First-principles data

We ran TASK on an O vacancy in the near-interface region of amorphous HfO2 on a single MoS2 layer (at a depth of 5.2 Å in amorphous HfO2 from interface 1, 4-fold coordinated by Hf) (remark: one site in one model; a nearby site is lower; a lower state of another sort isn't counted; not converged with the cell's size; a lower structure may be missing; the same calculation in HSE06 missed its lab check) and found that its effective correlation energy U (charge +1) is -0.68 eV.
We ran HSE on N_O in amorphous In-Ga oxide (In:Ga = 1:5) (on a threefold-coordinated O site with Ga neighbors at 1.80, 1.85 and 1.95 Å in the pristine host) (remark: a learned potential made the glass; not checked against measurements, and a related check on crystals missed; a single hole may be bound too weakly; one site in one model) and found that its effective correlation energy U is 1.09 eV.
We ran HSE on an O2 molecule at an interstitial site in amorphous InGaZnO with an In:Ga:Zn ratio of 1:2:1 (mean over sites next to voids) (remark: a learned potential made the glass; not checked against measurements, and a related check on crystals missed) and found that its effective correlation energy U is 0.31 eV.
When O_i in a-In-Ga-Zn-O (In:Ga:Zn = 3:1:2) (site with a peroxide configuration at q = 0, O–Ga = 1.89 Å and O–In = 2.25 Å on one O, O–In = 2.29 and 2.31 Å on the other) is calculated with r²SCAN (remark: a learned potential made the glass; not checked against measurements, and a related check on crystals missed; a single hole may be bound too weakly; one site in one model; a lower form of another sort isn't counted; the holes would rather be in the valence band), the effective correlation energy U is -1.48 eV.
When O_i in a-In-Ga-Zn-O (In:Ga:Zn = 5:1:6) (at a site where it rests at charge 0 as a peroxide ion, with O bonded to In at 2.20 Å, In at 2.28 Å, In at 2.55 Å, and O bonded to In at 2.23 Å, In at 2.28 Å, Zn at 2.40 Å) is calculated with HISS (remark: a learned potential made the glass; not checked against measurements, and a related check on crystals missed; a single hole may be bound too weakly; one site in one model; includes a lasting rearrangement of the glass), the effective correlation energy U is -1.79 eV.
When O interstitial in amorphous Ga2O3 (site optimized at q = 0 to a peroxide unit, with Ga neighbors 1.95 and 1.97 Å from one O and 1.91 and 2.03 Å from the other) is calculated with HSE06 (relaxed in HSE06) (remark: a learned potential made the glass; not checked against measurements, and a related check on crystals missed; one site in one model), the effective correlation energy U is -0.53 eV.
When an O vacancy near the interface of HfO2/SiO2 on Si(110) (0.6 Å into the amorphous SiO2 from interface 2, the first interface of SiO2 with HfO2, at a site bonded to 2 Hf + 1 Si) is calculated with TASK (remark: one site in one model; not converged with the cell's size; the same calculation in HSE06 missed its lab check), the effective correlation energy U (charge +1) is -0.97 eV.
We ran r²SCAN on O vacancy in the vicinity of the a-SiO2/a-Al2O3 interface (at a depth of 5.2 Å in amorphous Al2O3 from interface 1, 4-fold coordinated by Al) (remark: one site in one model; not converged with the cell's size; the same calculation in HSE06 missed its lab check) and found that its effective correlation energy U (charge -1) is -0.37 eV.